DFT results

DFT-r2SCAN predicts that Ca at the coincidence-site interface joining Mo(001) to TiN(001) (substitutional at the Mo site under greatest compression, 0.79 nm² per solute, 8:9 supercell matching, rotation 45°, in-plane strain in TiN of -0.7% and -0.7%) (remark: not checked against measurements; an idealized interface, with no sites tried inside the TiN) has an energy of the segregated solute minus that of the solute on a substitutional site in bulk Mo of -0.74 eV. DFT-r2SCAN predicts that S at the Mo/TaN coincidence phase boundary, (110) plane of Mo against the N-terminated (0001) plane of WC-type TaN (substitutional at the Mo site under greatest compression, 1.05 nm² per solute, 15:14 supercell matching, rotation 0.4°, in-plane strain in TaN of 1.4% and -0.7%) (remark: not checked against measurements; an idealized interface, with no sites tried inside the TaN; the solute relaxes over 1 Å off that site) has an energy of the segregated solute minus that of the solute on a substitutional site in bulk Mo of -0.24 eV.